Relaxed structures from a DFT study of the reaction NiCp(NO)* → Ni(cyclo[CCHCHCHCH])(NO)* + H* on Ni-terminated δ-Ni2Si(100) (axes b < a < c) precovered with 4.8 I per nm²

They can include metastable forms and reference structures, such as a clean host or a free molecule. Learned potentials proposed many of the starting structures, and made any amorphous part.

A slab (I5Ni48Si24), relaxed in rev-vdW-DF2 with the first 32 atoms held:
77
Lattice="10.2355 0 0 -0.551 10.2207 0 0 0 25" pbc="T T F"
Ni 0.311 1.679 6
Ni 7.85 4.234 6
Ni 5.154 6.789 6
Ni 2.457 9.344 6
Ni 4.737 0.949 6.646
Ni 2.041 3.504 6.646
Ni 9.58 6.059 6.646
Ni 6.883 8.614 6.646
Si 9.008 0.055 6.872
Si 6.311 2.61 6.872
Si 3.615 5.165 6.872
Si 0.918 7.72 6.872
Si 2.542 1.332 7.232
Si -0.155 3.887 7.232
Si 7.384 6.443 7.232
Si 4.687 8.998 7.232
Ni 8.507 2.226 7.459
Ni 5.81 4.782 7.459
Ni 3.114 7.337 7.459
Ni 0.417 9.892 7.459
Ni 6.777 0.401 8.104
Ni 4.081 2.956 8.104
Ni 1.384 5.511 8.104
Ni 8.923 8.067 8.104
Ni 0.762 2.154 8.508
Ni 8.3 4.709 8.508
Ni 5.604 7.264 8.508
Ni 2.907 9.819 8.508
Ni 9.268 0.329 9.154
Ni 6.571 2.884 9.154
Ni 3.874 5.439 9.154
Ni 1.178 7.994 9.154
Si 4.997 1.217 9.33
Si 2.3 3.78 9.321
Si 9.832 6.327 9.261
Si 7.136 8.888 9.331
Si 8.753 2.478 9.776
Si 6.041 5.024 9.788
Si 3.351 7.596 9.771
Si 0.654 10.144 9.767
Ni 2.791 1.603 9.901
Ni 0.094 4.144 9.891
Ni 7.612 6.691 9.886
Ni 4.935 9.253 9.925
Ni 9.308 8.504 10.536
Ni 7.243 0.856 10.576
Ni 4.509 3.43 10.623
Ni 1.842 5.971 10.585
Ni 0.333 1.723 11.046
Ni 5.164 6.796 11.024
Ni 2.529 9.411 11.024
Ni 7.833 4.2 11.084
Ni 9.524 6.003 11.445
Ni 4.721 0.969 11.585
Ni 2.031 3.491 11.567
Ni 6.847 8.574 11.586
Si 0.874 7.678 11.949
Si 6.277 2.558 12.064
Si 3.525 5.126 12.102
Si 8.399 10.166 12.12
Si 2.519 1.313 12.225
Si -0.175 3.843 12.196
Si 7.322 6.411 12.188
Ni 0.386 9.856 12.18
Ni 3.082 7.326 12.335
Si 4.693 9.037 12.279
Ni 8.518 2.188 12.445
Ni 5.768 4.762 12.432
Ni 8.944 7.913 12.923
Ni 6.778 0.412 12.99
Ni 1.222 5.517 12.953
Ni 4.045 2.974 13.12
I 3.818 8.147 14.666
I -0.29 6.473 14.797
I 8.089 1.452 14.897
I 2.612 1.669 14.853
I 5.385 4.423 14.894
